Simulation summary

rev-vdW-DF2 run on adsorbed SiF₂CH₃ on Si-terminated C54-TiSi₂(111) finished: net Bader charge on the adsorbate = -0.32 e, work function change on adsorption (one adsorbate per 1.36 nm²) = 0.27 eV, highest harmonic wavenumber of the adsorbate = 3024 cm-1
r²SCAN+rVV10 run on HfCp2Me2 adsorbed on amorphous SiO2 with 4.1 Si-CH3 per nm², adsorbed as the whole molecule, 0.69 per square nanometre (remark: one small patch, and a learned potential made the glass) finished: net Bader charge on the adsorbate = 0.00 e, vacuum level shift on adsorption = 0.37 eV
r²SCAN+rVV10 run on SiMe3Cl adsorbed on Ru(0001), with a quarter layer of O in hcp hollows (2×2), adsorbed as the whole molecule, 0.99 per square nanometre (remark: at best metastable, as a reacted form is lower in r2SCAN+rVV10) finished: net Bader charge on the adsorbate = 0.07 e, work function change on adsorption = -1.23 eV
rev-vdW-DF2 run on CH₂CNHC/Co(0001) adsorption system finished: net Bader charge on the adsorbate = -0.85 e, work function change on adsorption (one adsorbate per 0.85 nm²) = -0.73 eV, highest harmonic wavenumber of the adsorbate = 3305 cm-1
r²SCAN+rVV10 run on Al(NMe2)3 adsorbed on bare Si(100), with buckled dimers (p(2×2)), adsorbed as the whole molecule, 0.85 per square nanometre finished: net Bader charge on the adsorbate = -0.17 e, vacuum level shift on adsorption = -1.32 eV
rev-vdW-DF2 run on Ir(CH₂CHCH)* on Si-terminated IrSi(011) (setting with b < a < c) finished: net Bader charge on the adsorbate = -1.28 e, work function change on adsorption (one adsorbate per 1.57 nm²) = -0.26 eV, highest harmonic wavenumber of the adsorbate = 3076 cm-1
rev-vdW-DF2 run on Ta(NH)(ads) on nitrogen-terminated ε-TaN(10-11) finished: net Bader charge on the adsorbate = -0.28 e, work function change on adsorption (one adsorbate per 1.12 nm²) = -0.53 eV, highest harmonic wavenumber of the adsorbate = 3322 cm-1
rev-vdW-DF2 run on atomic I adsorbed on Al/Sc-terminated Al3Sc(111) precovered with 13.8 Al per nm², lateral cell area: 1.16 nm² finished: net Bader charge on the adsorbate = -0.68 e, work function change on adsorption = 0.11 eV, highest harmonic wavenumber of the adsorbate = 94 cm-1
r²SCAN+rVV10 run on SiH₄ on the bare RuO₂(110) surface, adsorbed as the whole molecule, 0.85 per square nanometre (remark: the slab's magnetism is unchecked; the slab's magnetism is probably much exaggerated; at best metastable, as a reacted form is lower in r2SCAN+rVV10) finished: net Bader charge on the adsorbate = 0.53 e, work function change on adsorption = -0.05 eV, magnitude of the adsorbate's Hirshfeld spin moment = 0.02 μB
r²SCAN+rVV10 run on RuO₄ on a (2×2)-O overlayer at fcc hollows on Ir(111), θ_O = 1/4 ML, adsorbed as the whole molecule, 0.98 per square nanometre (remark: a bond of the surface opens) finished: net Bader charge on the adsorbate = -0.98 e, work function change on adsorption = 0.34 eV
rev-vdW-DF2 run on SiClCH₂CHCH₂ on Ni/Si-terminated NiSi(111) (remark: the surface itself rearranges) finished: net Bader charge on the adsorbate = -1.13 e, work function change on adsorption (one adsorbate per 1.16 nm²) = -0.21 eV, highest harmonic wavenumber of the adsorbate = 2993 cm-1
r²SCAN+rVV10 run on ZnMe2 adsorbed on β-Si3N4(0001) with 6.0 NH2 and 6.0 NH per nm², adsorbed as the whole molecule, 0.67 per square nanometre finished: net Bader charge on the adsorbate = -0.09 e, vacuum level shift on adsorption = 0.73 eV
rev-vdW-DF2 run on adsorbed cyclo-C(CC)CHCHCHCH on the (110) surface of molybdenum finished: net Bader charge on the adsorbate = -2.01 e, work function change on adsorption (one adsorbate per 1.12 nm²) = -0.49 eV, highest harmonic wavenumber of the adsorbate = 3087 cm-1
r²SCAN+rVV10 run on benzaldehyde adsorbed on bare β-Mo2N(001), coverage 0.69 per nm², intact (remark: the surface is metastable, as it has a lower form) finished: net Bader charge on the adsorbate = -1.61 e, work function change on adsorption = -0.08 eV
rev-vdW-DF2 run on SiH2F adsorbed on Si-terminated PtSi(011) (axes b < a < c) finished: net Bader charge on the adsorbate = 0.09 e, work function change on adsorption (one adsorbate per 1.58 nm²) = 0.06 eV, highest harmonic wavenumber of the adsorbate = 2169 cm-1
r²SCAN+rVV10 run on C₂H₆-adsorbed hydroxylated bixbyite Y₂O₃ (111) surface, 3.1 bridging OH groups/nm², adsorbed as the whole molecule, 0.52 per square nanometre finished: net Bader charge on the adsorbate = -0.03 e, vacuum level shift on adsorption = -0.07 eV
r²SCAN+rVV10 run on AlMe2(OiPr) adsorbed on bare Ta(110), adsorbed as the whole molecule, 0.81 per square nanometre (remark: at best metastable, as a reacted form is lower in r2SCAN+rVV10) finished: net Bader charge on the adsorbate = -0.57 e, work function change on adsorption = -0.86 eV
rev-vdW-DF2 run on Ni(iPr-amd) adsorbed on Si-terminated NiSi2(111), iPr-amd: N,N'-diisopropylacetamidinate finished: net Bader charge on the adsorbate = -0.77 e, work function change on adsorption (one adsorbate per 1.54 nm²) = -0.97 eV, highest harmonic wavenumber of the adsorbate = 3156 cm-1
rev-vdW-DF2 run on CHCHCHCHCH on O/Rh(111) at an O precoverage of 9.9 atoms/nm², lateral cell area: 1.01 nm² (remark: the layer rearranges into a higher form than its reference, and a lower one may exist; the search may have missed a lower arrangement of the layer) finished: net Bader charge on the adsorbate = -0.06 e, work function change on adsorption = -1.22 eV, highest harmonic wavenumber of the adsorbate = 3096 cm-1
r²SCAN+rVV10 run on InMe3 adsorbed on Si0.5Ge0.5(100)-(2×1), with one Cl on each dimer atom, coverage 0.82 per nm², intact (remark: partly dissociated, with a bond stretched by over 18%; one random arrangement of the alloy; at best metastable, as a reacted form is lower in r2SCAN+rVV10; a bond of the surface opens) finished: net Bader charge on the adsorbate = 0.42 e, vacuum level shift on adsorption = -1.87 eV
rev-vdW-DF2 run on SiH₂N(CH₃)₂(ads) on Si-terminated MoSi₂(112), tetragonal phase finished: net Bader charge on the adsorbate = -0.34 e, work function change on adsorption (one adsorbate per 1.24 nm²) = -0.70 eV, highest harmonic wavenumber of the adsorbate = 3032 cm-1
r²SCAN+rVV10 run on Co(MeCp)2 adsorbed on hydroxylated α-Al2O3(0001), with 15.3 bridging OH per nm², coverage 0.73 per nm², intact finished: net Bader charge on the adsorbate = 0.00 e, vacuum level shift on adsorption = 0.05 eV, magnitude of the adsorbate's Hirshfeld spin moment = 1.01 μB
rev-vdW-DF2 run on SiHI₂ adsorbate on CoSi₂(111), Si-terminated (remark: some starts fell apart, so it may be short-lived) finished: net Bader charge on the adsorbate = -0.09 e, work function change on adsorption (one adsorbate per 1.12 nm²) = 0.26 eV, highest harmonic wavenumber of the adsorbate = 2090 cm-1
rev-vdW-DF2 run on W((CH3)3CN)(N(CH3)2)2 adsorbed on W(110) finished: net Bader charge on the adsorbate = -0.72 e, work function change on adsorption (one adsorbate per 1.78 nm²) = -1.17 eV, highest harmonic wavenumber of the adsorbate = 3026 cm-1
r²SCAN+rVV10 run on MeSH adsorbed on TiN(111), with a full layer of NH in the places of the next N, adsorbed as the whole molecule, 1.08 per square nanometre (remark: an idealized termination) finished: net Bader charge on the adsorbate = -0.01 e, work function change on adsorption = 0.37 eV
rev-vdW-DF2 run on Zr(cyclo[CCHCHCHCH])(N(CH3)2)3 adsorbed on Si-terminated ZrSi2(021) (axes c < a < b) (remark: some starts fell apart, so it may be short-lived) finished: net Bader charge on the adsorbate = -1.15 e, work function change on adsorption (one adsorbate per 1.53 nm²) = -1.47 eV, highest harmonic wavenumber of the adsorbate = 3142 cm-1
r²SCAN+rVV10 run on W(CO)₆ on mono-Cl-terminated Ge(100)-(2×1), both dimer atoms carrying one Cl each, adsorbed as the whole molecule, 0.78 per square nanometre finished: net Bader charge on the adsorbate = -0.03 e, vacuum level shift on adsorption = -0.03 eV
rev-vdW-DF2 run on CH₃N(C)CH₂CH₂NCH₃ on Al/Ni-terminated NiAl(110) finished: net Bader charge on the adsorbate = -1.52 e, work function change on adsorption (one adsorbate per 0.94 nm²) = -1.32 eV, highest harmonic wavenumber of the adsorbate = 3028 cm-1
r²SCAN+rVV10 run on SiH₄ on the clean rutile SnO₂(110) surface, adsorbed as the whole molecule, 0.78 per square nanometre (remark: at best metastable, as a reacted form is lower in r2SCAN+rVV10) finished: net Bader charge on the adsorbate = 0.10 e, vacuum level shift on adsorption = -0.51 eV
rev-vdW-DF2 run on Ru(C₂H₅)Cl₃ adsorbate on RuAl(100), Al-terminated finished: net Bader charge on the adsorbate = -2.41 e, work function change on adsorption (one adsorbate per 1.07 nm²) = 0.48 eV, highest harmonic wavenumber of the adsorbate = 3040 cm-1
r²SCAN+rVV10 run on CF2 adsorbed on bare monoclinic ZrO2(-111), coverage 0.75 per nm², intact (remark: partly dissociated, with a bond stretched by over 18%; at best metastable, as a reacted form is lower in r2SCAN+rVV10; a bond of the surface opens) finished: net Bader charge on the adsorbate = -0.09 e, vacuum level shift on adsorption = 0.34 eV
r²SCAN+rVV10 run on HCOOH adsorbed on hydroxylated anatase TiO2(001), with 4.7 terminal OH per nm², coverage 0.78 per nm², intact (remark: the real surface's reconstruction is left out) finished: net Bader charge on the adsorbate = 0.01 e, vacuum level shift on adsorption = -0.18 eV